Formula; Space group; Method; Calculated E_g [eV]
InGeSi; C2/m; DFT-r2SCAN; 0.0
Be13Si3B6C2; I-43m; DFT-HSE06; 0.9